Simulation summary

We ran hybrid DFT (HSE06) on rhombohedral barium fluosilicate (BaSiF6) (R-3m) and found that its lattice constant a is 7.254 Å, its lattice constant c is 7.018 Å, its density is 4.353 g/cm³, its mean distance to the nearest neighbour is 1.834 Å and its shortest distance between two atoms is 1.693 Å. Measurements on it find a = 7.198, c = 7.02 Å (180 K) and a density of 4.3 g/cm³.
When the (101) surface of TaPt (P4/mmm) (18.4 Å film) is calculated with DFT-PBEsol, the density of states within about 0.2 eV of the Fermi level is 0.688 states/eV per atom.
We ran DFT (r2SCAN) on potassium replacing strontium (K_Sr) in rhombohedral SrY2Al9 (R-3m) (1 in 4) and found that its density of states within about 0.4 eV of the Fermi level is 0.409 states/eV per atom.
When rhombohedral Zr3TeSe2 (R32) is calculated with optPBE-vdW, the shear modulus (Hill average) is 63.11 GPa, the Young's modulus (Hill average) is 157.7 GPa, the highest zone-centre vibration of the computed cell is 233.2 cm⁻¹, the energy of mixing from ZrTe and ZrSe in the P-6m2 structure is 43.44 meV/atom, the Poisson's ratio (Hill average) is 0.250 and the longitudinal speed of sound in a polycrystal is 5.180 km/s.
When a (101)-oriented surface of tetragonal BaCaPb (P4/nmm) (17.8 Å film) is calculated with r²SCAN+rVV10, the surface energy is 0.94 J/m².
When Ru2NiCu5 (P3m1) is calculated with DFT (r2SCAN) (remark: without LO-TO splitting), the top optical phonon is 281 cm⁻¹.
We ran DFT (r2SCAN) on a neutral yttrium-on-platinum antisite defect (Y_Pt) (site 1 of 3) in tetragonal Y2Pt4GeSi3 (P-4m2) (30-atom cell) and found that its mean outward shift of the defect site's first shell of neighbours is 0.268 Å and its largest shift of a host atom is 0.272 Å.
We ran GAM on a neutral silver-on-hafnium antisite defect (Ag_Hf) (site 1 of 2) in tetragonal Hf3Pd12Ag (P4/mmm) (32-atom cell) (remark: doubtful) and found that its density of states within about 0.4 eV of the Fermi level is 0.689 states/eV per atom.
When bismuth replacing sulfur (Bi_S) in tetragonal gadolinium sulfofluoride (GdSF) (P4/nmm) (1 in 8) is calculated with DFT-PBEsol (remark: doubtful), the net spin moment of the cell is 56.56 μB and the largest spin moment on one atom is 6.899 μB.
When a (100)-oriented surface of orthorhombic UWC2 (Pnma) (11.2 Å film) is calculated with PBEsol+SOC (remark: doubtful: it includes the strain energy of another functional's geometry), the surface energy is 3.74 J/m².
We ran DFT (r2SCAN) on 4H-zinc monosulfide and found that its calculated band gap is 2.83 eV. Experimentally, ZnS (P63mc) has a band gap of 3.85 eV (4H).
When the neutral silver vacancy (V_Ag) (site 1 of 2) in tetragonal Ag2CuAlSe4 (I-4) (32-atom cell, from the pure elements) is calculated with SOGGA (remark: doubtful: it includes the strain energy of another functional's geometry), the defect formation energy is 1.28 eV.
We ran DFT-PBEsol on a (101)-oriented surface of tetragonal ScAlN2 (P4/nmm) (11.5 Å film) and found that its surface energy is 3.04 J/m².
We ran DFT (r2SCAN) on tetragonal In2AsSb (I-42d) and found that its elastic constant C44 is 33.45 GPa, its Poisson's ratio (Hill average) is 0.283, its Vickers hardness (empirical estimate) is 3.811 GPa, its longitudinal speed of sound in a polycrystal is 3.866 km/s, its transverse speed of sound in a polycrystal is 2.127 km/s and its elastic Debye temperature is 222.9 K.
We ran SevenNet-0 (machine-learned potential) on trigonal InAl2P2Sb (P3m1) and found that its volume is 25.0 Å³ per atom.
We ran DFT (r2SCAN) on a (010)-oriented surface of orthorhombic Ti3Ru (Cmcm) (17.7 Å film) and found that its density of states within about 0.2 eV of the Fermi level is 0.914 states/eV per atom.
We ran DFT-PBEsol on tetragonal Y2PtNiC (P4/mmm) and found that its lattice constant a is 4.904 Å and its lattice constant c is 3.581 Å.
We ran hybrid DFT (HSE06) on orthorhombic Fe3Ni5 (Cmmm) and found that its volume is 11.4 Å³ per atom.
When Cd substituting for Mg (10-fold site) in Mg5YPt (Cmcm) (1 in 30) is calculated with mBEEF, the density of states within about 0.4 eV of the Fermi level is 0.462 states/eV per atom.
When monoclinic Ga6AlAs4Sb3 (Cm) is calculated with hybrid DFT (HSE06), the calculated gap between filled and empty levels is 0.152 eV.
We ran hybrid DFT (HSE06) on the (100) surface of GeO2 (C2/m) (13.7 Å film) and found that its surface energy is 0.76 J/m².
We ran DFT (r2SCAN) on a neutral Cu interstitial in BaRuSbO6 (P312) (27-atom cell) and found that its net spin moment of the cell is 8 μB and its largest spin moment on one atom is 1.675 μB.
When Fe substituting for Cu in CoAuCuSn3 (P-3m1) (1 in 6) is calculated with DFT-PBEsol (remark: doubtful), the substitution energy is 0.30 eV.
When rhombohedral Ti2NbTa2C5 (R-3m) is calculated with DFT (r2SCAN), the lattice constant a is 3.126 Å and the lattice constant c is 38.21 Å.